DFT results

- Na2Nb2Se3S in P3m1, (11-20) surface, 5.2 Å film: r2SCAN computed smallest direct gap 0.273 eV
- FeCo4 (101) in I4/m, thickness t = 7.6 Å: r2SCAN surface energy 2.9 J/m2